Simulation summary

Compound; Space group; Case; Functional; Remark; Result
Mn₂Fe₅Pt₃; P2/m, no. 10; on the lattice of Mn2Fe5Ni3; DFT-r2SCAN; doubtful; "DOS near EF (about ±0.2 eV) 0.623 states/eV per atom; spin polarization around the Fermi energy 10.65 %; maximum site-projected spin moment 2.757 μB"
Ca₄Ti₃O₁₀; I4/mmm, no. 139; -; rigid-ion Morse (force field); without LO-TO splitting; highest phonon wavenumber at q = 0 (without LO–TO splitting) 760 1/cm
GePb8C3; P3m1; +0.5% biaxial strain in the (0001) plane; DFT-HSE06; -; DOS near EF (about ±0.4 eV) 0.332 states/eV per atom
CaMgZn₂Al₂; P3̄m1, no. 164; -; SevenNet-0 (machine-learned potential); -; formation energy from the elements -0.22 eV per atom
YAu2Ga2; P4/nmm; on the lattice of YCu2Ga2; DFT-r2SCAN; doubtful; DOS near EF (about ±0.2 eV) 0.384 states/eV per atom
Ba₂IrAu; R3m, no. 160; -; M06-SX; doubtful: the average over energy may be far from the value at the Fermi level itself, and can even change the other way; DOS near EF (about ±0.2 eV) 0.366 states/eV per atom
C₂H₄N₂O₂; P2₁/c, no. 14; at 1.5 GPa; r2SCAN+D3(BJ); -; CBM effective mass 1.16 m0
InGa6P5As2; R3m; -; DFT-HSE06; -; theoretical E_gap 1.28 eV
LiVOsSn; F4̄3m, no. 216; -; PET-OMAD-S (machine-learned potential); -; "G_VRH 45.90 GPa; Young's modulus (Voigt–Reuss–Hill average) 126.1 GPa; elastic tensor component C11 208.7 GPa; elastic tensor component C12 144.8 GPa; elastic tensor component C44 58.50 GPa; Poisson's ratio from the Hill-averaged bulk and shear moduli 0.373"
ordered CdSe₀.₈Te₀.₂; I4/mmm, no. 139; -; DFT (LDA); -; DOS near EF (about ±0.2 eV) 0.317 states/eV per atom
MgFeSn₂O₆; R3, no. 146; -; r2SCAN+rVV10; doubtful: it includes the strain energy of another functional's geometry; formation energy from the elements -1.98 eV per atom
Y4C3; I-43d; at 4.5 GPa; PET-OMat-S (machine-learned potential); -; mean atomic volume 16.7 A^3/atom
HfMoS₃Te; P3m1, no. 156; -; DFT-r2SCAN; -; DOS near EF (about ±0.2 eV) 0.387 states/eV per atom
CrSiO3; Pmma; spins parallel; optB86b-vdW+U; -; maximum site-projected spin moment 3.720 μB
Hf4Zr4Mo3WIr4; P-43m; +1.5% biaxial strain in the (001) plane; DFT-PBEsol; -; "DOS near EF (about ±0.4 eV) 0.791 states/eV per atom; elastic strain energy 8.816 meV atom⁻¹; average in-plane stress (tensile positive) 5.408 GPa"
Mg₂AgO₆Br; R3, no. 146; on the lattice of Mg2AgO6I; DFT-r2SCAN; doubtful: the cell's symmetry or starting geometry may have kept it from a lower structure; "average nearest-neighbor distance ⟨dNN⟩ 1.999 Å; ⟨dNN⟩ (Br site, 6-fold coordination) 2.009 Å"